Calculated properties

crystal & system & functional & remark & result \\
\hline
amorphous HfO2 with 6.7 OH/nm² & reaction OH* + triazole → C2H2N3* + H2O (triazole = 1,2,4-triazole), 1.19 nm² slab cell, gas phase at 10 Pa & transition-state theory on optB88-vdW//r2SCAN+rVV10 & r2SCAN+rVV10 missed its lab check on sticking probabilities; a lower path may exist; one patch of a glass that a learned potential made & Arrhenius E_a of the reaction from the adsorbed state at 250 °C 0.62 eV; base-10 logarithm of the unimolecular rate constant from the adsorbed state in s⁻¹ at 250 °C 6.8; log10 of the reaction probability at 250 °C -0.1 \\
pristine W(110) & reaction Hf(OtBu)4 → C16H35HfO4* + H* (by C-H scission; Hf(OtBu)4 = tetrakis(tert-butoxo)hafnium) at a full inhibitor layer of bis(dimethylamino)dimethylsilane (bound by SiMe2(NMe2)2 → SiC4H12N* + C2H6N*; 1.3 per nm²), less one molecule per cell,, 1.48 nm² slab cell, gas phase at 10 Pa & transition-state theory on optB88-vdW//r2SCAN+rVV10 & not checked against measurements; crowded by its periodic images; with estimated vibrations & Arrhenius E_a of the reaction from the adsorbed state at 250 °C 0.87 eV; base-10 logarithm of the unimolecular rate constant from the adsorbed state in s⁻¹ at 250 °C 4.7 \\
amorphous Si3N4 surface with 4.3 NH2 nm⁻² and 4.3 NH nm⁻² & reaction [C5H7O2]* + TiCl4 → Cl* + [C5H7O2]TiCl3 at a full inhibitor layer of acetylacetone (enol) (bound by Hacac + NH2* → C5H7O2* + NH3; 3.4 per nm²), 1.16 nm² slab cell, gas phase at 10 Pa & transition-state theory on optB88-vdW//r2SCAN+rVV10 & not checked against measurements; a higher saddle may lie on the way; its edge-sharing tetrahedra may be unusually reactive; one patch of a glass that a learned potential made; the slab has a lower form; with estimated vibrations & Arrhenius E_a of the reaction from the adsorbed state at 250 °C 3.43 eV; base-10 logarithm of the unimolecular rate constant from the adsorbed state in s⁻¹ at 250 °C -19.9; log10 of the backward rate constant (s⁻¹) at 250 °C -22.1; log10 of the reaction probability at 250 °C -27.5 \\
dried a-SiO2 with strained, exposed Si sites and 1.4 free OH/nm² & reaction MoCl5 → MoCl4* + Cl* at a full inhibitor layer of butanethiol (bound by BuSH → C4H9S* + H*; 0.7 per nm²), 1.45 nm² slab cell, gas phase at 10 Pa & transition-state theory on r2SCAN+rVV10 & not checked against measurements; one patch of a glass that a learned potential made; the slab has a lower form; with estimated vibrations & Arrhenius E_a of the reaction from the adsorbed state at 400 °C 1.01 eV; base-10 logarithm of the Arrhenius A factor for reaction from the adsorbed precursor state in s⁻¹ at 400 °C 13.2; base-10 logarithm of the unimolecular rate constant from the adsorbed state in s⁻¹ at 400 °C 5.7; log10 of the backward rate constant (s⁻¹) at 400 °C 2.3; base-10 logarithm of the per-site forward rate in s⁻¹ at 400 °C, assuming no reverse reaction -2.2 \\
Si(100)-(2×1), with one H on each dimer atom & reaction GeH4 → GeH3* + H* (opening one of the surface's Si-Si bonds), 1.18 nm² cell, gas at 10 Pa & transition-state theory on rev-vdW-DF2//r2SCAN+rVV10 & this method missed its lab check on sticking probabilities & Arrhenius E_a of the reaction from the adsorbed state at 250 °C 2.12 eV; base-10 logarithm of the unimolecular rate constant from the adsorbed state in s⁻¹ at 250 °C -7.9; log10 of the backward rate constant (s⁻¹) at 250 °C -8.7; log10 of the reaction probability at 250 °C -21.2 \\
pristine Ru(0001) & reaction Hf(MeCp)2Me(OMe) → C14H19HfO* + H* (by C-H scission; Hf(MeCp)2Me(OMe) = methoxo(methyl)bis(methylcyclopentadienyl)hafnium) at a full inhibitor layer of trimethoxy(propyl)silane (bound by Si(nPr)(OMe)3 → SiC6H15O3* + ½ H2; 1.9 per nm²), less one molecule per cell,, 1.57 nm² slab cell, gas phase at 10 Pa & transition-state theory on r2SCAN+rVV10 & not checked against measurements; an unconfirmed saddle; other bonds change too; with estimated vibrations & Arrhenius E_a of the reaction from the adsorbed state at 250 °C 0.75 eV; base-10 logarithm of the Arrhenius A factor for reaction from the adsorbed precursor state in s⁻¹ at 250 °C 13.1; base-10 logarithm of the unimolecular rate constant from the adsorbed state in s⁻¹ at 250 °C 5.9; log10 of the backward rate constant (s⁻¹) at 250 °C 3.2; log10 of the reaction probability at 250 °C 0.0 \\
amorphous Al2O3 with 7.2 OH per nm² & reaction AsH3 → AsH2* + H* (with the H going to the surface's O), 1.11 nm² cell, gas at 10 Pa & transition-state theory on optB88-vdW//r2SCAN+rVV10 & r2SCAN+rVV10 missed its lab check on sticking probabilities; a lower path may exist; one patch of a glass that a learned potential made; the slab has a lower form & Arrhenius E_a of the reaction from the adsorbed state at 250 °C 1.26 eV; base-10 logarithm of the unimolecular rate constant from the adsorbed state in s⁻¹ at 250 °C 0.4; log10 of the backward rate constant (s⁻¹) at 250 °C 5.3; base-10 logarithm of the per-site forward rate in s⁻¹ at 250 °C, assuming no reverse reaction -7.2 \\
H/O/TiN(111) with a full O layer on the next-layer N sites and an H:O ratio of 1:3, H sitting on O & reaction O-H* + WF6 → O-WF5* + HF, 0.93 nm² slab cell, gas phase at 10 Pa & transition-state theory on optB88-vdW//r2SCAN+rVV10 & r2SCAN+rVV10 missed its lab check on sticking probabilities; crowded by its periodic images; the adsorbed molecule is an ion & Arrhenius E_a of the reaction from the adsorbed state at 250 °C 0.72 eV; base-10 logarithm of the unimolecular rate constant from the adsorbed state in s⁻¹ at 250 °C 4.6 \\
bare Cu(111) & reaction C2H5* + H2O → C2H6 + OH* at a full inhibitor layer of iodoethane (bound by EtI → C2H5* + I*; 2.7 per nm²), 1.48 nm² cell, gas at 10 Pa & transition-state theory on rev-vdW-DF2//r2SCAN+rVV10 & r2SCAN+rVV10 missed its lab check on layers' densities and losses & Arrhenius E_a of the reaction from the adsorbed state at 250 °C 0.39 eV; base-10 logarithm of the unimolecular rate constant from the adsorbed state in s⁻¹ at 250 °C 8.7; log10 of the backward rate constant (s⁻¹) at 250 °C -2.7; E_a,des of the gaseous product at 250 °C (Arrhenius) 0.21 eV; log10 of the desorption rate constant of the gaseous product in s⁻¹ at 250 °C 12.0; log10 of the reaction probability at 250 °C -8.0 \\